Calculations on Y2Zn2Al4SiGe in Amm2 with DFT-PBEsol yield a computed VBM–CBM gap of 0.00 eV.